Task: estimate the DFT (r2SCAN) result for a Ga atom (bonded to 4 O; to 5 O without the defect; 2.51 Å from the defect) at an O vacancy (charge 0; the missing O was bonded to 3 In and 1 Ga; nearest metals In at 1.5 Å, In at 2.1 Å, Ga at 2.5 Å, In at 2.8 Å and Ga at 3.5 Å) in InGaZnO4 (amorphous) (remark: not checked against measurements; a learned potential made the glass; with the core hole its sign may differ).
Answer: initial-state ΔBE(Ga 1s) vs. the Ga mean in the defect-free film -0.18 eV and change in the atom's initial-state Ga 1s binding energy on introducing the defect 0.13 eV